Computed values

1. orthorhombic Ag1 Au1 Se1 [Fddd, orthorhombic]: PET-OMAD-S (machine-learned potential) softest optical mode frequency at q = 0 (negative if unstable) -39.64 cm-1